HSE06 hybrid DFT run on TiTa2Ru4Al [R-3m] finished: density of states N(E) averaged over approximately EF ± 0.2 eV = 0.241 states/eV per atom
r2SCAN meta-GGA run on Sc8P3Te3S [R-3m], point defect S_i (q = 0), 30 atoms/cell finished: density of states N(E) averaged over approximately EF ± 0.4 eV = 0.466 states/eV per atom
r2SCAN+D3(BJ) run on ZrSn3S7Se [Pm], isolated sheet, thickness of 2 layers finished: energy of cleavage = 0.31 J m⁻²
DFT (PBEsol) run on CuAu-ordered copper indium sulfide, point defect Fe_In, 1 out of 8 (remark: doubtful: the moment doesn't fit the electron count, so bands are partly filled on this k-mesh) finished: computed E_gap (HOMO-LUMO) = 0.000 eV
DFT-LDA run on ZrSnS4 [C2/m] (remark: doubtful: differences from other cells or methods may come from unequal k-meshes, smearings or other settings) finished: electron band mass = 0.83 m_0
HSE06 hybrid DFT run on In4GaAl2As7 [P1], point defect V_As (q = 0) (site 3 of 7), 28 atoms/cell finished: computed largest gap near EF = 0.579 eV, computed E_gap (HOMO-LUMO) = 0.000 eV
HSE06 hybrid DFT run on In4N2PAs [R3m] finished: density of states N(E) averaged over approximately EF ± 0.4 eV = 0.068 states/eV per atom
r2SCAN+rVV10 run on V6MoAl [Amm2], point defect Ga_Al, 1 out of 4 finished: density of states N(E) averaged over approximately EF ± 0.4 eV = 1.053 states/eV per atom